Computed values

r2SCAN+SOC predicts that a neutral Sr vacancy (site 1 of 3) in Sr5Tl3 (Fmmm) (32-atom supercell) has a density of states within about 0.4 eV of the Fermi energy of 0.910 states/eV per atom.